Computed values

r2SCAN gives an O atom (bonded to 2 In and 2 Ga; 2.37 Å from the defect) at interstitial H (charge -1; as H on metal; nearest metals Zn at 1.7 Å, Ga at 1.8 Å, In at 2.6 Å, Ga at 3.0 Å and Zn at 3.0 Å) in non-crystalline In–Ga–Zn oxide with [In]:[Ga]:[Zn] = 2:1:3 (remark: not checked against measurements; a learned potential made the glass; usually not the lowest form at this charge; without the cell's charged background, about 0.2 eV higher per unit of positive charge; with the core hole its sign may differ) an initial-state ΔBE(O 1s) vs. the O mean in the defect-free film of 0.37 eV and an initial-state O 1s core-level shift (CLS) from the same atom's binding energy in the pristine structure of -0.28 eV.
r2SCAN+rVV10 predicts that the removal of one surface atom as Ru(g) on Ru(10-10) surface carrying 4.4 adsorbed bromine atoms per nm², with no termination before adsorption (0.92 nm^2 surface supercell) (remark: not checked against measurements; an upper bound; its electronic state is in doubt; r2SCAN+rVV10's magnetism here may be an artefact) has a ΔE_removal at the most favorable site found, with any ligands drawn from the surface of 7.95 eV.
a mean-field microkinetic model on optB88-vdW//rev-vdW-DF2 (worse than guessing on published processes) predicts that the Ni(tmeda)Cl2 → Si2H6 thermal ALD cycle for NiSi on Ni/Si-terminated NiSi(010) (axes b < a < c) (doses: 10 Pa for 2 s then 100 Pa for 10 s, with 5 s purges, tmeda: tetramethylethylenediamine) (remark: this model missed its lab check; growth from the precursor alone may be false; the model has no sink for the precursor's carbon, so any that stays limits growth; some by-products' volatility is assumed; saturation is unsure, as dense layers rebuild the surface; self-limited growth, off the film's composition, with solid Si3N4 favoured; the amount may depend on the film's assumed reach) has a net growth per cycle (GPC) of Ni at 300 °C of 23 atoms/nm² and a net growth per cycle (GPC) of Si at 300 °C of 46 atoms/nm².
HSE06 predicts that a C dopant on a Mg site (C_Mg) in ordered Mg0.75Cd0.25Te (No. 215) (atomically ordered alloy) (remark: spin-orbit coupling matters here, and is left out; a charge may not be stable; the host's gap may be too narrow) has a trap level Et − Ev (-2/-3) of 2.74 eV and a trap depth Ec − Et (-2/-3) of 0.01 eV.
B3LYP-D4/C-PCM gives the transition state in the aqueous cleavage of the Si-Si bond of SiH2(SiH3)-SiH3 (a cluster model of silicon) by water (4 further explicit waters, in pure water, direct path with no adduct; at this point: Si-O forms, Si-Si breaks and 4 H transfers) a Si(central)–Si(leaving) bond length of 2.911 Å, a magnitude of the imaginary wavenumber of 469 cm^-1, an incipient Si–O bond length of 1.752 Å and an angle of the bond being formed to the leaving-group bond of 175 °.
optB88-vdW//rev-vdW-DF2 gives the RuAl(110) surface reaction H2O(ad) + O(ad) → 2 OH(ad) (Al/Ru termination) (remark: not checked against measurements) a ΔE_rxn (species adsorbed separately) of -0.34 eV.
HSE06 predicts that a Te dopant on an O site (Te_O) in monoclinic zirconia (charge +1, spin 1/2, on the O site with 3 Zr at a mean 2.09 Å, about C1 symmetry, nucleus: O with 3 Zr at 2.11 to 2.37 Å and 1 Te at 2.40 Å, 2.4 Å from the atom with the most spin) (remark: this charge is never the stable one) has a ¹⁷O A-tensor eigenvalue of smallest magnitude of -33.5 MHz, a ¹⁷O HFC principal value Aii (second largest in magnitude) of -34.0 MHz, a principal component of A(¹⁷O) with the largest absolute value of -110 MHz and an A_iso^core(¹⁷O) of 21.7 MHz.
r2SCAN+rVV10 predicts that a surface Cu atom (bonded to 9 Cu, and to Al of the adsorbate; level with the adsorbate-free surface's top heavy atom) beside intact adsorbed AlH3(NEtMe2) on bare Cu(111) surface (at a coverage of 1.14/nm²) (remark: at best metastable, as a reacted form is lower) has a minimum Cu–Cu bond length of 2.47 Å, a longest Cu–Cu bond of 2.57 Å and a Cu–Al bond length to the adsorbate of 2.76 Å.
r2SCAN-D4/SMD//B3LYP-D4 gives the HF-assisted H2O2 oxidation of the Si-Si bond of the Si model cluster SiH2F-SiH3 in aqueous solution (3 extra explicit H2O, preassociated etchant at 1 mol/L, concerted oxidation) (remark: this method missed its lab check) a Gibbs free energy of activation ΔG‡ at 25 °C for the greatest climb from the reactants or any previously reached minimum of 39.4 kJ mol⁻¹ and a log10 k (Eyring, per bond, k in s⁻¹, 25 °C, 1 M preassociated etchant) of 5.9.
PBE0-D3(BJ)/SMD//B3LYP-D4 predicts that the oxidation of the Si-Si linkage in SiF3-SiH3 (a molecular model of silicon) in aqueous media with H2SO5 as the oxidant (extra explicit H2O: 3, etchant: 1 M and preassociated, oxidation: multistep) (remark: this method missed its lab check) has a relative Gibbs energy of the pre-reactive complex (25 °C, separated reactants as zero) of 28.6 kJ mol⁻¹, a ΔGIM relative to the sum of the isolated reactants (adduct intermediate, T = 25 °C) of 59.4 kJ mol⁻¹, a free energy of the second transition state (Si–O bond forming, Si–Si and O–O bonds breaking, hydrogen transfer) with respect to the isolated reactants at 25 °C of 62.5 kJ mol⁻¹ and a G(product complex) − G(separated reactants) at 25 °C of -488.9 kJ mol⁻¹.
RPBE//r2SCAN+rVV10 gives the etch step (*F)2GaF2 → the surface without it + GaF3(g) (GaF3 leaving; once the site has reacted with 3 F2) on (110)-oriented GaSb with a clean surface (1.58 nm^2 surface supercell) (remark: not checked against measurements; other bonds change too; the products lie above the transition state; the saddle covers only part of the step) an activation energy of 0.54 eV and an overall activation barrier including product desorption (maximum energy increase from any state to a subsequent one) of 0.92 eV.
RPBE//r2SCAN+rVV10 gives the reaction OH* + EtOH → OEt* + H2O (surface group's replacement) on α-cristobalite SiO2(101) with 4.9 single silanols per nm² (1.63 nm² cell) (remark: not checked against measurements) a reactant Ead (negative for exothermic adsorption) of -0.37 eV, a net energy change from isolated reactants to isolated products of 0.14 eV, a reaction energy at the best site found, after byproduct desorption and relative to the separated reactants of 0.06 eV, an energy change on going from infinitely separated reactants to surface-bound products, before any desorb of -0.23 eV and a ΔE for desorption of the volatile product of 0.37 eV.
r2SCAN gives an extra N atom in amorphous Ta50N32O18 (mean over cells, without zero-point energy) (remark: not checked against measurements; a site's energy may be too low, if the glass itself settled; a most stable site has a host atom moved to another place, and a lower one may have been missed; a cell of the glass isn't fully settled; a learned potential made the glass) an incorporation energy per atom at the most stable site (N2 gas reference) of -2.39 eV.
r2SCAN+rVV10 gives the Rh(111) surface carrying 5.4 adsorbed iodine atoms per nm², with no termination before adsorption (0.75 nm^2 surface supercell) (remark: r2SCAN+rVV10's magnetism here may be an artefact) a mean atoms-in-molecules (AIM) charge on added I attached to 3 Rh in an fcc hollow of -0.12 e and an average bond distance r(I–Rh) at the fcc adsorption site (added I coordinated by 3 Rh) of 2.687 Å.
DD-PBE0 gives interstitial H in non-crystalline In-Sn oxide of metal ratio In:Sn = 9:1 (avg. over sites) (remark: a learned potential made the glass; not checked against measurements; some of its traps are shallow in r2SCAN, and may ionise in a larger cell) a formation energy difference ΔEf (OH adjacent to two trapped electrons − hydride, q = -1) of -0.23 eV.
r2SCAN gives W diffusion along the coincidence interface of Ru(0001) with N-terminated wurtzite AlN(000-1) (4:3 lattice match, 30° rotation, strains of 0.5% and 0.5% in AlN) (remark: this method missed its lab check; an idealized interface) an E_segr vs the solute in its ground-state site in bulk Ru (<0 = bound) of -0.46 eV.
RPBE//r2SCAN+rVV10 gives the reaction Hf(hfac)* + F* + Hhfac(g) → Hf(hfac)2* + HF(g) at a top Hf atom (originally bonded to 6 F; already out on the surface, 6.3 Å from its lattice site) on fluorinated monoclinic HfO2(-111), with 18.3 F per nm² (in a rebuilt form of the surface, 1.31 nm² cell) (remark: not checked against measurements; crowded by its periodic images; the surface has many rebuilt forms, and lower ones may exist; the surface is metastable, as it has a lower form) an energy change on ligand uptake of -0.13 eV.
HSE06 on r2SCAN geometries predicts that an In atom (with a share of the trapped electrons; neighbours O at 2.14, 2.21 and 2.22 Å; nearest metal In at 2.86 Å; 5.94 Å from the defect) at interstitial H (charge -1; as a hydroxyl; nearest metals Ga at 2.4 Å, Ga at 2.5 Å, Ga at 2.6 Å, Ga at 3.0 Å and In at 3.1 Å) in non-crystalline In–Ga–Zn oxide with [In]:[Ga]:[Zn] = 1:4:1 (remark: such values missed their lab check, which had only other elements; a learned potential made the glass; metals trap two of the electrons, and in HSE06 such forms are almost never as stable as charge +1) has a ¹¹⁵In C_Q of -284 MHz and an EFG asymmetry parameter η of 0.41.
rev-vdW-DF2 on r2SCAN+rVV10 geometries predicts that the reaction Si-Si + CH3OH → Si-OCH3 + H-Si of one molecule with one Si-Si bond in a-Si:H (10% H, H12Si108 cell) (scission of a representative 2.36 Å Si–Si bond, attacked end attached to 4 Si, leaving end to 4 Si at 88°, 102° and 111° relative to the scissile bond) (remark: the same calculation in r2SCAN+rVV10 missed its lab check on reaction energies; a learned potential made the glass; some cells of the glass have a lower form) has an E(product) − E(empty glass) − E(free molecule) of 1.19 eV.
DD-RSH-CAM predicts that a Rh dopant on a W site (Rh_W) in tungsten trioxide (No. 14) (remark: this charge state isn't settled) has a minimum Rh–O interatomic distance in charge state +3 of 1.77 Å and a displacement of Rh from the lattice site in charge state +3 of 0.18 Å.
ωB97M-V/SMD//B3LYP-D4 predicts that the second activated complex formed as HCl splits the indium–oxygen bond of In(OH)2(H2O)-OIn(OH)2(H2O) (a cluster mimicking In2O3) in aqueous solution (3 further explicit waters, etchant at 1 mol/L, its parts already together, a path on which the metal first binds the new group; at this point: In-O breaks) has an In–O(leaving group) Wiberg bond index of 0.07, an IAO partial charge of the central In of 1.46 e and a q_IAO(leaving O) of -0.91 e.
r2SCAN on r2SCAN+rVV10 geometries predicts that the reaction Ti-O + HF → Ti-F + H-O of one molecule with one Ti-O bond in amorphous SrTiO3 network (one typical site, d(Ti–O) = 1.78 Å, ∠Ti–O–X = 99°, 108° and 133° to this bond, attacked Ti coordination 4 O, leaving O coordination 1 Ti + 3 Sr) (remark: the same calculation in r2SCAN+rVV10 missed its lab check on reaction energies; a learned potential made the glass; other bonds change too; the search is unsure in glasses with a metal; the molecule splits at another bond first; the attacked bond doesn't fully break) has an E(product) − E(empty glass) − E(free molecule) of -1.27 eV.
HSE06 predicts that F migration by the vacancy mechanism in wurtzite BeO (P63mc) (path: the lowest for long-range travel within one plane, on O's site, paired with a vacancy of O, charge +1) (remark: a rival form or path lies close; not checked against measurements) has a lowest eigenvalue of the saddle-point elastic dipole tensor relative to the orientation-averaged ground state (positive for lattice expansion) of 2.7 eV, an intermediate principal component of the activation elastic dipole, saddle point minus orientation-averaged ground state (positive if it expands the crystal) of 3.4 eV and a ΔP_max, largest principal elastic dipole of the transition state after subtracting the orientation-averaged ground-state dipole (positive for dilatation of the crystal) of 12.0 eV.
PBEsol predicts that boundary diffusion of Mg along the commensurate (coincidence) Cu(111)/3C-SiC(111) interface, Si termination (13:9 lattice match, 13.9° rotation, strains of -1.4% and -1.4% in SiC) (remark: the same calculation in r2SCAN missed its lab check; an idealized interface) has an E_segr vs the solute in its ground-state site in bulk Cu (<0 = bound) of -0.22 eV.
HSE06 predicts that wurtzite ZnS with Mg on 33.3% of the cation sites (stress-free, one quasi-random Zn32Mg16S48 cell) (remark: not checked against measurements) has a kt² of 1.2 %.
r2SCAN+rVV10 predicts that the band of the symmetric C-H stretch of CH3 bonded to Si (3 modes per cell) at the reacting site after the step O-H* + SiMe3(NMe2) → O-SiMe3* + HNMe2 on Si0.5Ge0.5(100), with OH on each dimer's Si and H on its Ge, on alternate sides of the row (1.2 nm² cell) (remark: one random arrangement of the alloy; the product may have lower forms) has an intensity-weighted mean harmonic frequency of 2997 cm^-1, a 0→1 transition wavenumber (Morse oscillator estimate) of 2869 cm^-1 and a harmonic frequency ω of the deuterated analog (D for H) of 2152 cm^-1.
HSE06 predicts that a Co dopant on a Ti site (Co_Ti) in PZT 50/50 (No. 160) (chemical potentials referenced to the elemental phases) (remark: a hybrid suits this metal reservoir poorly; not checked against measurements) has a midgap formation energy of 5.60 eV, a defect charge state q (EF at midgap) of -2 e, a formation energy at the VBM for charge state +3 of 6.90 eV, a formation energy at the VBM for charge state -1 of 8.14 eV and a formation energy at the VBM for charge state -2 of 9.52 eV.
PW6B95-D3(BJ)//ωB97X-D3(BJ) gives the reactant complex of the gas-phase protolysis Co(Me-amd)2 + N2H4 → Co(Me-amd)(NH2NH) + HMe-amd (quartet; HMe-amd: N,N'-dimethylacetamidine, Me-amd: N,N'-dimethylacetamidinate) (remark: not checked against measurements) an enthalpy relative to the separated reactants at 298 K of -49.4 kJ mol⁻¹.
r2SCAN with half a core hole gives the mean spectrum of 8 random O atoms in amorphous In-Ga-Zn oxide (In:Ga:Zn = 3:2:1) (defect-free, quenched sample 2, 1 eV broadening, energy scale calibrated to ZnO's measured peak) (remark: such values missed their lab check; a learned potential made the glass) an E_onset (O K-edge, σ = 0.25 Mb) of 531.56 eV, an O K-edge absorption centroid position in the 528–548 eV window of 538.62 eV, a position of the 1st of 2 absorption peaks at the O K edge of 534.4 eV and an O K-edge NEXAFS peak energy (2nd peak out of 2) of 538.3 eV.
LDA gives Be-Zr co-doped wurtzite GaN with 16.7% Be and 16.7% Zr on the cation sites (zero stress, single Ga32Be8Zr8N48 SQS, homogeneous polarization switching via the nonpolar h-BN-like phase) (remark: not checked against measurements) a polarization switching barrier of 284.6 meV per formula unit, a total energy change on polarization reversal with the dopant configuration frozen of -0.6 meV per formula unit and a switched charge density along c divided by two (Ps) of 124.9 μC/cm2.
ωB97M-V/C-PCM//B3LYP-D4 gives the aqueous cleavage of the Si-O bond of Si(NH2)3-OSiH3 (a cluster model of silicon oxynitride) by HO2⁻ (keeping its O-O bond) (3 further explicit waters, etchant at 1 mol/L, associative path) (remark: this method missed its lab check; probably overstates the barrier, as another protonated group would leave first) a Gibbs free energy of activation ΔG‡ at 25 °C for the greatest climb from the reactants or any previously reached minimum of 71.2 kJ mol⁻¹ and a common logarithm of the transition-state theory (TST) rate per bond per second in 1 molar etchant at 25 °C of 0.3.
r2SCAN+rVV10 gives a single Nb adatom on bare CoSi2(111), ending in a Si-Co-Si trilayer (remark: this method missed its lab check on metal adatoms) an adatom adsorption energy, E_ads = E(slab+atom) − E(slab) − E(atom) of -7.540 eV.